According to harmonic transition-state theory on RPBE//rev-vdW-DF2, the reaction Ta(NH2)(HF)F3* → Ta(NH2)F3* + HF* on N-terminated ε-TaN(10-11) (remark: freeing the products takes more than this barrier; a reactant or product has no intact minimum) has a log₁₀ of the forward rate constant kf (s⁻¹) at 200 °C of 13.0, a log₁₀ of the forward rate constant kf (s⁻¹) at 300 °C of 13.1 and a log₁₀ of the forward rate constant kf (s⁻¹) at 400 °C of 13.0.

According to HSE06 on r2SCAN geometries, an O atom (bonded to 1 In and 2 Ga; 2.86 Å from the defect) at interstitial H (charge +1; as a hydroxyl; nearest metals Ga at 2.4 Å, Ga at 2.5 Å, In at 2.7 Å, Ga at 2.8 Å and In at 3.5 Å) in low-density a-InGaZnO4 (ρ = 5.53 g/cm³) (remark: such values missed their lab check; a learned potential made the glass) has a ¹⁷O QCC (C_Q) of 5.66 MHz.

According to r2SCAN+rVV10//rev-vdW-DF2, the reaction RuH2(PF3)3* → RuH(PF3)3* + H* on Ru/Si-terminated CsCl-type RuSi(110) (remark: the same calculation in rev-vdW-DF2 missed its lab check) has an activation barrier relative to the adsorbed reactant of 0.30 eV.

At the transition-state theory on RPBE with r2SCAN+rVV10's prefactor level, an adsorbed Ag monomer on TiN(111) precovered with one monolayer of O in the positions of the next N atoms (remark: the same calculation in r2SCAN+rVV10 missed its lab check on barriers; an idealized termination; only a scale, as the barrier is under 3 kT) shows a rate constant k_hop(25 °C) per path, easiest direction of 3.2e+11 s⁻¹, a rate constant k_hop(100 °C) per path, easiest direction of 4.1e+11 s⁻¹, a rate constant k_hop(250 °C) per path, easiest direction of 5.5e+11 s⁻¹ and a rate constant k_hop(400 °C) per path, easiest direction of 6.4e+11 s⁻¹.

According to scalar-relativistic PBE0, an isolated pair of neutral S and Se atoms (lowest electronic state found, relative to the separate atoms) (remark: not checked against measurements) has an interatomic potential energy U(r) at r = 0.2 Å of 10192.0 eV, an interatomic potential energy U(r) at r = 0.25 Å of 6284.7 eV, an interatomic potential energy U(r) at r = 0.3 Å of 4068.3 eV, an interatomic potential energy U(r) at r = 0.35 Å of 2769.9 eV, an interatomic potential energy U(r) at r = 0.4 Å of 1974.2 eV and an interatomic potential energy U(r) at r = 0.45 Å of 1458.4 eV.

At the rev-vdW-DF2 level, CHOH(ads) → COH(ads) + H(ads) on NiAl(110) with mixed Al/Ni termination shows a transition-state C–H bond length for the bond being broken of 1.53 Å, a rigid-slab imaginary frequency at the first-order saddle point, given as a positive number of 643 cm⁻¹, a net adsorbate charge at the transition state from Bader analysis of -0.86 e and a ZPVE correction to the forward barrier height of -0.15 eV.

At the ωB97M-V/SMD//B3LYP-D4 level, the second transition state in the aqueous cleavage of the Hf-O bond of Hf(OH)3-OTi(OH)3 (a cluster model of doped or mixed HfO2) by H3PO4 (3 further explicit waters, etchant at 1 mol/L, a path on which the metal first binds the new group; at this point: 2 H transfers) shows a WBI(Hf–O_leaving) of 0.71, an IAO charge on the central Hf atom of 1.74 e and an IAO-derived partial atomic charge on the O being displaced of -0.84 e.

At the r2SCAN meta-GGA level, Si (#227) (uniaxial tension along [111] superimposed on a constant hydrostatic tensile stress of 2 GPa, other stress components relaxed, stress and strain relative to the hydrostatic state) shows a strain perpendicular to both the pulling direction and [1-10] at 15% axial extension of -1.2 %, a strain perpendicular to both the pulling direction and [1-10] at 17.5% axial extension of -1.2 % and a strain perpendicular to both the pulling direction and [1-10] at 20% axial extension of -1.3 %.